DFT results

orthorhombic La2RhPdGe4 [Amm2, no. 38], (1 1 0) slab, film thickness 7.7 Å; HSE06 hybrid DFT; calculated band gap: 0.00 eV